Calculated properties

At the TM level, Ti5TaIr2 in P-4m2 shows an electronic density of states near the Fermi level (within about 0.2 eV) of 1.184 states/eV per atom. According to hybrid DFT (HSE06), Ba2CuAgN in P4/mmm has a c33 of 125.5 GPa, a c44 of 18.57 GPa, a ν_VRH of 0.281, a longitudinal wave speed c_L in a polycrystal of 3.626 km/s, a polycrystalline shear wave velocity of 2.000 km/s and a θ_D from elastic constants of 226.7 K. According to SG4, TiGeO4 in I-4m2 (-3.6% biaxial strain in (110), no Poisson relaxation) has a static relative permittivity of 15.5. At the DFT (r2SCAN) level, VMoSi3Ge in Cm (+4.5% biaxial strain in the (100) plane) shows an a of 8.438 Å, a cell parameter along the b axis of 3.344 Å, a unit-cell parameter c of 6.679 Å, a density ρ of 5.822 g/cc, a ⟨d_NN⟩ of 2.563 Å and a shortest V–X distance (X in the first shell) of 2.582 Å.